First-principles data

At the r2SCAN meta-GGA level, a Si dangling bond (backed by three Si, a model of the Pb1 centre) near the interface of SiO2 on Si(001) (model 2) (1.1 Å into the Si from interface 2, total charge 0, reaction: Si• + H2O → Si-OH + H) (remark: one path at one site in one model; the released atom ends up bonded, not free; not checked against measurements) shows a forward barrier height of 0.83 eV, an E$_a$,rev of 0.72 eV and a reaction energy ΔE$_r$ (E$_{FS}$ − E$_{IS}$) of 0.11 eV.